DFT results

Calculations on the reaction Al(CH3)3(g) → Al(CH3)2* + CH3* (dissociative adsorption; Al(CH3)2 goes to the As atom and CH3 to the Ga atom) at two bonded surface atoms (bare Ga and bare As) on clean GaAs (110) (1.35 nm² supercell) with RPBE//r²SCAN+rVV10 (remark: not checked against measurements) yield an adsorption energy before reaction (negative if bound) of 0.00 eV and a reaction energy (from the separated reactants to the product) of -0.01 eV.